First-principles data

We ran PBE+D3(BJ) on a freestanding sheet of gamma-In$_2$S$_3$ (1 layer) and found that its cleavage energy E$_{cl}$ is 0.3 J/m2.
We ran PBE on the (100) IrCoNiSi$_6$ surface (I4mm, #107) (5.8 Å film) and found that its surface energy per unit area is 1.4 J/m2.
We ran LAK on In2Al2SbPAs2 (Pm) (remark: doubtful: it includes the strain energy of another functional's geometry) and found that its E$_f$ is -0.4 eV per atom.
When a neutral N interstitial in Th3Al2 (P4/mbm) (30-atom cell) is calculated with r²SCAN, the maximum host-atom displacement is 0.331 Å.
When bismuth substituting for sulfur in KLuS$_2$ (C2/m, #12) (under -1.5% of biaxial strain in the (10-10) plane, 1 in 18) is calculated with r²SCAN (remark: doubtful: it includes the strain energy of another functional's geometry), the ΔE$_{sub}$ is 5.0 eV.
When NiCo$_2$SiGe (P$\bar{6}$m2, #187) is calculated with vdW-DF, the calculated bandgap energy is 0.0 eV.
When a freestanding sheet of GeScSbSe$_4$ (R3m, #160) (1 layer) is calculated with PBE+D3(BJ), the E$_f$ is -0.4 eV per atom.
We ran r²SCAN+D3(BJ) on a neutral Si vacancy in HfSiC2 (Cmc21) (under +1.5% of biaxial strain in the (10-10) plane (on the ordered crystal's own axes), 32-atom cell, from the pure elements) (remark: doubtful: it includes the strain energy of another functional's geometry) and found that its formation energy E$_f$ is 5.0 eV.
We ran PBEsol on ordered In$_{0.75}$Al$_{0.25}$N (P3m1, #156) and found that its cell parameter a is 3.425 Å, its lattice constant c is 11.19 Å, its density is 6.244 g/cm3, its average nearest-neighbor distance ⟨d$_{NN}$⟩ is 2.051 Å and its minimum distance between any two atoms is 1.870 Å.
When a (11-20)-oriented Cd2AsBr surface (P3m1, trigonal) (9.0 Å thick film) is calculated with PBE, the electron affinity (EA) is 4.3 eV.
When Hg2Zn3TeS2Se2 (Pm) is calculated with Stillinger-Weber (force field), the volume is 25 Å^3/atom.
We ran HSE06@PBE on a sheet of Bi2Sb2S3Te3 (Cm) (1 layer) and found that its IP is 5.4 eV.
When titanium substituting for vanadium in Li$_2$CuVS$_4$ (P$\bar{4}$2m, #111) (1 in 4) is calculated with PET-OMat-S+D3(BJ) (machine-learned potential), the ΔE$_{sub}$ is -0.4 eV.
We ran PBEsol on germanium substituting for chromium in MnCr$_2$O$_4$ (F$\bar{4}$3m, #216) (1 in 8) and found that its cell parameter a is 8.365 Å, its average bond length at the dopant site (6 nearest neighbors) is 1.948 Å and its relative variation of the volume per atom is 0.166 %.
When the (100) GeSc$_2$S$_4$ surface (I$\bar{4}$m2, #119) (7.8 Å film) is calculated with PBE, the calculated direct gap E$_g$,dir is 1.110 eV.
When the (100) MoPt2-type VNi$_2$ surface (3.8 Å film) is calculated with LDA, the N(E) within ~0.2 eV of E$_F$ is 1.573 states/eV per atom.
When the (010) orthorhombic FeTe$_2$ surface (18.5 Å film) is calculated with PBEsol (remark: doubtful), the surface energy per unit area is 1.1 J/m2.
When a freestanding sheet of ordered InTe$_{0.5}$Se$_{0.5}$ (R3m, #160) (3 layers) is calculated with PBE+D3(BJ), the average nearest-neighbor distance ⟨d$_{NN}$⟩ is 2.755 Å, the z$_{max}$ − z$_{min}$ of the atomic positions is 22.42 Å and the mean interlayer d-spacing is 8.472 Å.
We ran PBEsol on a sheet of Sn3S2Se4 (remark: doubtful) and found that its electron affinity (EA) is 5.3 eV.
When the (11$\bar{2}$0) HfTiC surface (R3m, #160) (6.3 Å film) is calculated with PBEsol, the workfunction is 3.2 eV.
We ran PBEsol on the (010) CoNiGeSi surface (Pmn2$_1$, #31) (5.3 Å film) and found that its N(E) within ~0.2 eV of E$_F$ is 1.009 states/eV per atom.
We ran r²SCAN on the (100) Li$_4$NiPdAs$_4$ surface (C2/m, #12) (12.6 Å film) and found that its workfunction is 3.4 eV.
When Ta10Ge3Si3 (Fmm2) is calculated with revTPSS, the N(E) within ~0.4 eV of E$_F$ is 0.369 states/eV per atom.
We ran PBEsol on AlIn3AsSb3 (R3m) and found that its E$_f$ is -0.1 eV per atom.
We ran rev-vdW-DF2 on Sb substituting for S (next to 3 W) in TaWS4 (P-6m2) (6.25% Sb) and found that its N(E) within ~0.4 eV of E$_F$ is 0.520 states/eV per atom.
We ran PBE+D3(BJ) on sulfur substituting for arsenic (site 2 of 2) in In$_2$Ga$_5$P$_5$As$_2$ (Cm, #8) (1 in 6) (remark: doubtful: it includes the strain energy of another functional's geometry) and found that its ΔE$_{sub}$ is 0.0 eV.
We ran r²SCAN on the (110) MnNiAl$_2$ surface (P4/mmm, #123) (7.9 Å film) and found that its workfunction is 4.6 eV.
When the (100) TiSiGe surface (Fdd2, #43) (3.7 Å film) is calculated with LDA, the surface energy per unit area is 2.0 J/m2.
When the (110) thortveitite-type In$_2$Si$_2$O$_7$ surface (10.3 Å film) is calculated with LDA, the average nearest-neighbor distance ⟨d$_{NN}$⟩ is 1.716 Å, the vertical distance between the film's topmost and bottommost nuclei is 9.450 Å and the minimum distance between any two atoms is 1.616 Å.
We ran PBE on Al$_3$B$_2$P$_2$As$_3$ (R3m, #160) and found that its cell parameter a is 3.726 Å and its lattice constant c is 46.57 Å.
When Cr$_2$TiS$_4$ (C2/m, #12) is calculated with r²SCAN, the N(E) within ~0.2 eV of E$_F$ is 0.408 states/eV per atom, the near-E$_F$ spin polarization is 41.51 % and the maximum local spin moment is 2.679 μ_B.
We ran LDA (VWN) on P substituting for Se in ZrTiS2Se2 (P-3m1) (25% P) and found that its N(E) within ~0.4 eV of E$_F$ is 0.320 states/eV per atom.